{"formula": "γ-germanium nitride", "case": "under uniaxial strain of +1% in the [110] direction", "xc": "HSE06", "calculated band gap [eV]": 3.04}